First-principles data

| crystal | space group | system | method | remark | substitution energy [eV] |
|---|---|---|---|---|---|
| Ca1 La1 P2 Pd5 | P4/mmm, tetragonal | substitutional Zr on the La site, on 1 of 4 sublattice sites | DFT (PBEsol) | - | 1.62 |
| Ti3PtC2 | P63/mmc | N substituting for C, 1 in 16 | DFT (r2SCAN) | - | -1.96 |
| Cd1 Pb1 Rb2 | Cmcm, orthorhombic | substitutional Sb on the Pb site, on 1 of 8 sublattice sites | DFT-LDA | doubtful: it includes the strain energy of another functional's geometry | -0.77 |
| In3Ga3PAs5 | Cm | Si substituting for Ga (site 2 of 3), 1 in 9 | SevenNet-0 (machine-learned potential) | - | 0.66 |
| Al3 La1 Si1 | I4mm, tetragonal | substitutional In on the Al site (5-fold site), on 1 of 15 sublattice sites | LAK | doubtful: it includes the strain energy of another functional's geometry | 0.56 |
| Ca4 Ge1 P1 | P4/mmm, tetragonal | substitutional Sc on the Ca site, on 1 of 16 sublattice sites | DFT (r2SCAN) | - | 0.60 |
| Mg3BN3 | P63/mmc | P substituting for N (5-fold site), 1 in 24 | DFT-LDA | doubtful: it includes the strain energy of another functional's geometry | 2.99 |
| Ga4 La1 Pt6 | P$\bar{6}$m2, hexagonal | substitutional Si on the Ga site (9-fold site), on 1 of 12 sublattice sites | MS-PBEl | doubtful: it includes the strain energy of another functional's geometry | -0.49 |
| Pu1 Rh3 | Pm$\bar{3}$m, cubic | substitutional Sn on the Rh site, on 1 of 24 sublattice sites | hybrid DFT (HSE06) | doubtful: the cells may be in different spin or electronic states, so their differences needn't come from the stated change | -30.73 |
| Pb1 Se1 Te1 Zn1 | - | substitutional Tl on the Pb site in a sheet, on 1 of 9 sublattice sites | DFT (PBEsol) | - | 0.64 |
| Cu4 In2 Mg1 Ti1 | P4/mmm, tetragonal | substitutional Hf on the Ti site, on 1 of 4 sublattice sites | PET-OMAD-S (machine-learned potential) | - | -0.16 |
| ordered ScOCl$_{0.5}$Br$_{0.5}$ | - | substitutional Te on the Br site in a sheet, on 1 of 4 sublattice sites | SevenNet-0 (machine-learned potential) | - | 2.26 |
| Ge7 Sn5 | P3, trigonal | substitutional P on the Ge site (next to 1 Ge and 3 Sn), on 1 of 21 sublattice sites | DFT (PBEsol) | doubtful | 0.04 |
| Ag1 As2 Li1 Ra1 | I$\bar{4}$m2, tetragonal | substitutional S on the As site, on 1 of 10 sublattice sites | SOGGA11 | - | -0.64 |
| AlAsSiS | - | In substituting for Al in a sheet, 1 in 12 | PET-OMAD-S+D3(BJ) (machine-learned potential) | - | 0.73 |
| Bi1 La3 O1 | R$\bar{3}$m, rhombohedral | substitutional Ge on the Bi site, on 1 of 7 sublattice sites | optPBE-vdW | doubtful: it includes the strain energy of another functional's geometry | 0.35 |